Calculated properties

[Hf(H3SiO4)(OH)2(H2O)3]⁺ in aqueous solution, distorted octahedral, singlet, ligand bound by 1 O, protonated at O ×3; ligand, in any protonation state: silicate / B3LYP-D4/C-PCM with no outer waters / Hf-O(ligand) coordination bond length 2.017 Å / bond distance between hafnium and the hydroxyl oxygen 1.983 Å / minimum Hf–O(H2O) bond distance 2.268 Å / largest Hf–Ow bond distance 2.299 Å